First-principles data

- ScIrS3 (Pnma): r2SCAN meta-GGA formation energy -1.21 eV/atom
- CoSe (cobalt monoselenide) (P4/nmm): DFT (PBEsol) formation energy -0.29 eV/atom; vs experiment: CoSe (P63/mmc): formation enthalpy = -14.6 kcal/mol (298 K)
- BeMnO3 (R-3c): r2SCAN+U formation energy -2.19 eV/atom
- Rb3Lu3Te2S4 (P-3m1): r2SCAN+rVV10 formation energy -1.90 eV/atom
- Si3O5(OH)2 (C2/c): r2SCAN+rVV10 formation energy -2.54 eV/atom
- defect chalcopyrite HgGa2Te4 (I-4): r2SCAN+rVV10 formation energy -0.35 eV/atom
- NaCr3O6 (C2/c): DFT (PBE) formation energy -1.90 eV/atom
- NaSr3TaAs4 (C2): DFT (PBE) formation energy -0.86 eV/atom
- CaTmNiGe3 (P6/mmm): r2SCAN meta-GGA formation energy -0.71 eV/atom
- ReNF4 (I4): r2SCAN+rVV10 formation energy -1.86 eV/atom
- Re2CuAl2 (I4/mmm): r2SCAN meta-GGA formation energy -0.28 eV/atom
- Ho2ReIrB4 (Pmn2_1): DFT (PBE) formation energy -0.62 eV/atom
- KHgSb (P6_3/mmc): HSEsol formation energy -0.43 eV/atom
- Sr12(O2)13 (P-1): r2SCAN meta-GGA formation energy -1.96 eV/atom
- RaSr2I2Br4 (P-3m1): vdW-DF3-opt2 formation energy -2.02 eV/atom
- LaCuSi (P6_3/mmc): r2SCAN meta-GGA formation energy -0.67 eV/atom